Q: What does LAK on r2SCAN geometries give for an O atom (neighbours Ga at 1.99 Å (which has 5 O), Zn at 2.00 Å (4 O), In at 2.27 Å (6 O), In at 2.44 Å (6 O); H at 2.19 Å; 2.2 Å from the defect) at interstitial H (charge 0; as H on metal; nearest metals Zn at 1.7 Å, Ga at 2.2 Å, Ga at 2.7 Å, In at 2.9 Å and Zn at 3.2 Å) in amorphous InGaZnO$_{4}$ generated with a cooling rate of 3 K/ps (remark: a learned potential made the glass; this form is never the stable one in HSE06)?
A: The isotropic ¹⁷O hyperfine coupling is -76.0 MHz, the principal ¹⁷O hyperfine value (smallest in size) is -40.0 MHz, the principal ¹⁷O hyperfine value (middle in size) is -40.0 MHz and the principal ¹⁷O hyperfine value (largest in size) is -147 MHz.